Computed values

1. (0001)-oriented hexagonal niobium disilicide surface, slab thickness = 6.6 Å: RPBE (remark: doubtful: it includes the strain energy of another functional's geometry) surface energy γ 2.10 J m-2
2. orthorhombic Al4Co2IrNi (No. 25), neutral antisite cobalt on the nickel sublattice, 32-atom cell, μi = μi(pure element): DFT-r2SCAN (remark: doubtful: it includes the strain energy of another functional's geometry) energy of formation 0.36 eV
3. (11-20)-oriented hexagonal cadmium monosulfide surface (No. 194), slab thickness = 11.5 Å: DFT-PBE computed direct band gap 1.304 eV; vs measured: bulk CdS (P63mc): band gap 2.42 eV (bulk)
4. trigonal Al2Ga3InSb6 (No. 156), neutral aluminum vacancy (site 1 of 2), 36-atom simulation cell: DFT-PBE (remark: doubtful: the moment doesn't fit the electron count, so bands are partly filled on this k-mesh) total magnetic moment per cell 0.559 μB, maximum local spin moment 0.143 μB
5. monoclinic KRbSe3 (No. 8): DFT-r2SCAN CBM effective mass 0.45 m_e
6. (001)-oriented orthorhombic rhodium monogermanide surface (No. 62), slab thickness = 13.0 Å: DFT-r2SCAN vacuum work function 4.57 eV
7. Ag3Al4 (I4/mmm), Au substituting for Ag (next to 12 Ag), 16.7% Au: DFT-r2SCAN (remark: doubtful) near-Fermi-level density of states (DOS, window half-width ≈ 0.4 eV) 0.285 states/eV per atom
8. (001)-oriented tetragonal STaTe surface (No. 119), slab thickness = 15.7 Å: DFT-PBEsol near-Fermi-level density of states (DOS, window half-width ≈ 0.2 eV) 0.521 states/eV per atom
9. CsPbBr2Cl (P4/mmm): PET-OMAD-S (machine-learned potential) mean atomic volume 38.8 Å³ per atom
10. KCu2VSe4 (Ama2), Co substituting for Cu (site 2 of 2), 25% Co: DFT (LDA) total magnetic moment per cell 2 μB, maximum local spin moment 1.545 μB
11. (001)-oriented monoclinic Cu5Mn surface (No. 10), slab thickness = 19.0 Å: LDA (VWN) near-Fermi-level density of states (DOS, window half-width ≈ 0.2 eV) 0.473 states/eV per atom, spin polarisation of the electronic states near the Fermi level -30.31 %, maximum local spin moment 3.288 μB
12. thenardite (Na2SO4) (Fddd), (010) surface, 9.5 Å film: DFT (LDA) valence band maximum below the vacuum level 6.94 eV
13. IrCoCu2Al4 (Cmm2), Pd substituting for Cu, 1 in 8: DFT-r2SCAN near-Fermi-level density of states (DOS, window half-width ≈ 0.4 eV) 0.103 states/eV per atom
14. tetragonal O2SeSrTi (No. 99): DFT-PBEsol unit-cell edge length a 3.825 Å, lattice constant c 5.874 Å
15. (110)-oriented CuAu-type InMg surface, slab thickness = 13.9 Å: PW91 (remark: doubtful: it includes the strain energy of another functional's geometry) surface energy γ 0.54 J m-2
16. orthorhombic HfN3P (No. 38), silicon at the phosphorus position, 1/6 substitution: WC (remark: doubtful: it includes the strain energy of another functional's geometry) substitution energy E_sub -0.57 eV